Simulation summary

Within r2SCAN+rVV10, a surface Mo atom (bonded to H, O and 10 Mo; 1.1 Å below the adsorbate-free surface's top heavy atom) beside intact adsorbed SiH3(NiPr2) on Mo(110)-(2×1) with 0.5 ML of O in threefold hollow sites (surface coverage 0.89 nm⁻²) (remark: at best metastable, as a reacted form is lower) is found to have a bond distance R(Mo–H) of 1.93 Å, a bond distance R(Mo–O) of 2.09 Å, a lower end of the Mo–Mo bond-length range of 2.60 Å and a largest bond length d(Mo–Mo) of 3.21 Å.